DFT results

simple cubic bismuth by DFT (PBEsol) => bulk modulus 54 GPa [measured: Bi (R-3m): bulk modulus = 30 GPa]
monoclinic PdAg$_{2}$Sn$_{4}$ [No. 12] by DFT (PBEsol) => bulk modulus 82 GPa
monoclinic Au$_{4}$Ag$_{2}$Sn$_{3}$ [No. 12] by DFT (PBEsol) => bulk modulus 97 GPa
NaCl-type indium phosphide by HSE06 hybrid DFT => bulk modulus 87 GPa [measured: bulk modulus = 130 GPa (6-coordinate, high-pressure phase)]